We ran r²SCAN on HSE06 geometries on a Ni_i center in monoclinic HfO2 (charge -1, spin 1/2, about C1 symmetry, nucleus: O with 4 Hf at 2.10 to 2.26 Å and 1 Ni at 2.14 Å, 2.14 Å from the atom with the most spin) (remark: this charge is never the stable one; in a test radical the isotropic part was over 25% off the all-electron value) and found that its ¹⁷O isotropic hyperfine coupling constant is -63.3 MHz and its ¹⁷O axial hyperfine parameter b with A∥ = a + 2b is -10.8 MHz.